Simulation summary

orthorhombic PtTiSi (#62) | r²SCAN | volume 14.8 Å³/atom
trigonal SnSeS (#164), m/n superlattice, m = 4, n = 4 | LDA | volume 23.2 Å³/atom